Simulation summary

| crystal | symmetry | case | functional | remark | principal ¹⁷O hyperfine value (smallest in size) [MHz] | principal ¹⁷O hyperfine value (middle in size) [MHz] | principal ¹⁷O hyperfine value (largest in size) [MHz] | core-polarization part of the isotropic ¹⁷O hyperfine coupling [MHz] |
|---|---|---|---|---|---|---|---|---|
| alpha-quartz SiO2 | P3_221 | Au incorporated on the Si sublattice, charge -2, spin 1/2, about C1 symmetry, nucleus: O with 1 Si at 1.57 Å and 1 Au at 1.97 Å, 1.97 Å from the atom with the most spin, the higher in isotropic coupling's size of 2 such | HSE | - | -5.75 | -6.31 | -33.4 | 6.42 |
| monoclinic HfO2 | - | As incorporated on the Hf sublattice, charge -2, spin 1/2, about C1 symmetry, nucleus: O with 3 Hf at 2.05 to 2.15 Å, 2.95 Å from the atom with the most spin | HSE | this charge is never the stable one | -10.4 | -10.5 | -16.0 | 1.16 |
| alpha-Al2O3 | R-3c | Al vacancy neighboring C incorporated on the Al sublattice, charge +3, spin 5/2, about C1 symmetry, nucleus: O with 4 Al at 1.87 to 1.98 Å, 4.9 Å from the atom with the most spin, mean of 2 alike | HSE | - | -0.47 | -0.72 | -15.5 | 4.14 |